PET-MAD-S 1.6 (machine-learned potential) run on Sr2In (space group I4/mmm), V(Sr)⁰, 27-atom cell, In-rich finished: E_form = 1.06 eV
PET-OMat-S+D3(BJ) (machine-learned potential) run on HfPtS4 (space group P-3m1), neutral Pt vacancy, 24-atom cell, from the pure elements finished: E_form = 3.84 eV
HSE run on PtBiSb (space group P213), neutral Bi-on-Pt antisite, 24-atom cell, from the pure elements (remark: doubtful: it includes the strain energy of another functional's geometry) finished: E_form = 3.01 eV
GGA-PBEsol run on ordered ZnSe0.75Te0.25 (space group I-42m), Se(Te)⁰, 32-atom cell, from the pure elements finished: E_form = -0.57 eV